1. Tl₂ZnF₄ in #139: DFT-PBEsol electron effective mass m* 0.45 m₀
2. Cs₂MnBr₆ in #225: DFT-PBEsol electron effective mass m* 0.65 m₀
3. K₂MgGeS₄ in #121: mBEEF electron effective mass m* 0.86 m₀
4. BeZnSiGeAs₄ in #5: DFT (r2SCAN) electron effective mass m* 0.35 m₀
5. SiGe₃C₄ in #8: GFN1-xTB (tight binding) electron effective mass m* 0.68 m₀
6. CsTaAs₂O₈ in #12: DFT-PBEsol (remark: doubtful: two programs disagree under PBEsol) electron effective mass m* 0.97 m₀
7. Ca₂MgV₂O₈ in #166: DFT (r2SCAN) electron effective mass m* 2.27 m₀
8. CdSnCl6 in R-3: revTPSS electron effective mass m* 0.50 m₀
9. Mg₂Zn₄Se₄TeS in #8: vdW-DF2 electron effective mass m* 0.13 m₀
10. ZnCN₂ in #166: mBJ electron effective mass m* 0.76 m₀
11. NaAgCd₂In₂S₆ in #6: DFT-PBEsol (remark: doubtful: the gap is so narrow that the bands may be inverted) electron effective mass m* 0.12 m₀
12. WMoS₄ in #7: r²SCAN+D3(BJ) (remark: doubtful) electron effective mass m* 0.67 m₀
13. Li₄Tl₂ICl₅ in #121: DFT-PBEsol electron effective mass m* 0.53 m₀
14. WMo₄Se₁₀ in #8, two-dimensional structure, 2 ML: r²SCAN+SOC electron effective mass m* 0.46 m₀
15. ZnAl₄As₄Se in #160: DFT-PBEsol electron effective mass m* 0.34 m₀
16. Hf₂ZrSnS₈ in #12, two-dimensional structure, 2 ML: DFT (LDA) electron effective mass m* 0.35 m₀
17. ScPS₄ in #2: r²SCAN+D3(BJ) electron effective mass m* 0.99 m₀
18. Ca₄GeTe₃S₂ in #1: DFT (LDA) (remark: doubtful) electron effective mass m* 0.40 m₀
19. Cs₂SbOF₅ in #107: HISS electron effective mass m* 0.67 m₀
20. MgCd₂Te₃ in #9: DFT-PBEsol electron effective mass m* 0.10 m₀
21. Ga2Al3P4As in Imm2: rSCAN (remark: doubtful) electron effective mass m* 0.37 m₀
22. SnHfS3 in Pnma: DFT-PBEsol electron effective mass m* 0.58 m₀
23. Cs₄Co₂SeS₃F₂ in #8: DFT (r2SCAN) (remark: doubtful) electron effective mass m* 1.22 m₀
24. In₃TaO₄ in #44: MS1 (remark: doubtful) electron effective mass m* 0.44 m₀
25. CaZnAs in C2/m: DFT (LDA) electron effective mass m* 0.34 m₀
26. Na₂PdZnO₄ in #10: DFT (LDA) (remark: doubtful: the gap is so narrow that the bands may be inverted) electron effective mass m* 0.59 m₀
27. Lu₂CCl₂ in #166, two-dimensional structure, 1-layer slab: HSE06+D3 electron effective mass m* 0.34 m₀
28. BaMgO₂ in #62: vdW-DF electron effective mass m* 0.55 m₀
29. In₅As₂Sb₃ in #8: HSE12 electron effective mass m* 0.02 m₀
30. Y5Ru2O12 in C2/m: DFT (r2SCAN) electron effective mass m* 1.30 m₀
31. Ga5P2AsSb2 in Imm2: HISS electron effective mass m* 0.11 m₀
32. MoSSe in #160, two-dimensional structure, 1-layer slab: r²SCAN+D3(BJ)+SOC electron effective mass m* 0.48 m₀